DFT-PBEsol predicts that a single antimony atom on the (110) face of niobium (remark: not checked against measurements) has an adatom adsorption energy E_ads (gas-phase atom as zero, negative if bound) of -4.696 eV.